Task: estimate the r2SCAN result for C11b Ti2Pd.
Answer: electronic DOS in a window of about ±0.4 eV centered on the Fermi energy 0.692 states/eV per atom

Q: What does MS1 give for a substitutional Cd impurity at the In site (site 2 of 3) in In5Ga2Sb7 (space group F222, #22) (20% Cd-doped)?
A: The electronic DOS in a window of about ±0.4 eV centered on the Fermi energy is 0.415 states/eV per atom.

Task: estimate the LDA result for Cu2Sn (space group P4/nmm, #129) (remark: doubtful).
Answer: electronic DOS in a window of about ±0.4 eV centered on the Fermi energy 0.314 states/eV per atom

Task: estimate the r2SCAN+rVV10 result for Ti2In5 (space group P4/mbm, #127).
Answer: electronic DOS in a window of about ±0.4 eV centered on the Fermi energy 0.622 states/eV per atom

Q: What does r2SCAN+SOC give for Ge substituting for In in Au8Ag3In2 (space group Cmmm) (1 in 4)?
A: The electronic DOS in a window of about ±0.4 eV centered on the Fermi energy is 0.298 states/eV per atom.

Q: What does LDA give for ordered ScTe0.5Se0.5 (space group P6_3/mmc, #194)?
A: The electronic DOS in a window of about ±0.4 eV centered on the Fermi energy is 0.479 states/eV per atom.

Q: What does PBEsol give for a neutral Ge vacancy (next to 1 Ni and 6 Pt) in RuPt4NiGe4 (space group Amm2) (30-atom cell)?
A: The electronic DOS in a window of about ±0.4 eV centered on the Fermi energy is 0.472 states/eV per atom.

Task: estimate the PBEsol result for a substitutional Cu impurity at the Ni site (next to 4 Fe, 4 Ni and 4 Pt) in MnFe2Pt2Ni5 (space group P4/mmm, #123) (10% Cu-doped).
Answer: electronic DOS in a window of about ±0.4 eV centered on the Fermi energy 1.219 states/eV per atom, spin polarization ratio near the Fermi energy -21.76 %, total spin magnetic moment of the cell 22.91 μB and highest spin magnetic moment among all atomic sites 3.131 μB

Task: estimate the r2SCAN+rVV10 result for Sr4TaTi3O12 (space group Im-3m).
Answer: electronic DOS in a window of about ±0.4 eV centered on the Fermi energy 0.171 states/eV per atom

Task: estimate the HISS result for a neutral Sb-on-Ga antisite (site 1 of 2) in InGaSb2 (space group R3m) (32-atom cell).
Answer: electronic DOS in a window of about ±0.4 eV centered on the Fermi energy 0.115 states/eV per atom

Q: What does SG4 give for a substitutional Pd impurity at the Cu site in Nb4CuSi (space group P4/mcc, #124) (substitution level 1/8)?
A: The electronic DOS in a window of about ±0.4 eV centered on the Fermi energy is 0.875 states/eV per atom.

Q: What does r2SCAN-L give for Zr3Cr8Al (space group P3m1, #156)?
A: The electronic DOS in a window of about ±0.4 eV centered on the Fermi energy is 1.020 states/eV per atom.

Q: What does PBEsol give for Ca2Pt2In (space group C2/c, #15)?
A: The electronic DOS in a window of about ±0.4 eV centered on the Fermi energy is 0.382 states/eV per atom, the G_VRH is 31.90 GPa, the VRH-averaged elastic modulus E is 84.12 GPa, the polycrystalline Poisson's ratio ν (Hill average) is 0.319, the polycrystalline longitudinal sound velocity is 3.692 km/s and the polycrystalline transverse sound velocity is 1.905 km/s.

Task: estimate the r2SCAN+D3(BJ)-ATM result for a substitutional vanadium impurity at the Ti site (site 2 of 2) in Ca3LaTi4O12 (space group Pm, #6) (substitution level 1/8).
Answer: electronic DOS in a window of about ±0.4 eV centered on the Fermi energy 0.159 states/eV per atom, spin polarization ratio near the Fermi energy 30.60 %, total spin magnetic moment of the cell 2.609 μB and highest spin magnetic moment among all atomic sites 1.595 μB

Q: What does HSE06 give for a substitutional Ga impurity at the Al site (site 2 of 3) in Pt2NiAl3 (space group R3m, #160) (4.76% Ga-doped)?
A: The electronic DOS in a window of about ±0.4 eV centered on the Fermi energy is 0.356 states/eV per atom.

Q: What does OFR2 give for ordered Sc3In0.5Ga0.5 (space group P4/mmm, #123)?
A: The electronic DOS in a window of about ±0.4 eV centered on the Fermi energy is 1.399 states/eV per atom.

Q: What does MGGAC give for Ti4GaC2S (space group P-6m2, #187)?
A: The electronic DOS in a window of about ±0.4 eV centered on the Fermi energy is 0.324 states/eV per atom.

Q: What does PBEsol give for PtBiS (space group P2_13, #198)?
A: The electronic DOS in a window of about ±0.4 eV centered on the Fermi energy is 0.445 states/eV per atom, the G_VRH is 37.17 GPa, the VRH-averaged elastic modulus E is 100.5 GPa, the single-crystal elastic constant C11 is 174.1 GPa, the single-crystal elastic constant C12 is 82.04 GPa and the single-crystal elastic constant C44 is 32.22 GPa.

Task: estimate the PBEsol result for Sn substituting for Ge in Zr3Nb2Ge3 (space group P63/mcm) (1 in 12).
Answer: electronic DOS in a window of about ±0.4 eV centered on the Fermi energy 0.595 states/eV per atom

Task: estimate the HISS result for Al substituting for Si in Ba2Ga3Si (space group Fmmm) (1 in 4).
Answer: electronic DOS in a window of about ±0.4 eV centered on the Fermi energy 0.355 states/eV per atom

Task: estimate the MS0 result for Ag2Ga (space group P2/m).
Answer: electronic DOS in a window of about ±0.4 eV centered on the Fermi energy 0.290 states/eV per atom

Task: estimate the v2-sregTM result for a substitutional Co impurity at the Ti site in ordered Zr0.5Ti0.5Te2 (space group P2/m, #10) (substitution level 1/4).
Answer: electronic DOS in a window of about ±0.4 eV centered on the Fermi energy 0.390 states/eV per atom

Q: What does HSE06 give for RuNi4Si10 (space group C2/m, #12)?
A: The electronic DOS in a window of about ±0.4 eV centered on the Fermi energy is 0.190 states/eV per atom.

Task: estimate the HSE06 result for Sb substituting for Sn in SrCaNi4Sn2 (space group P-6m2) (1 in 8).
Answer: electronic DOS in a window of about ±0.4 eV centered on the Fermi energy 0.447 states/eV per atom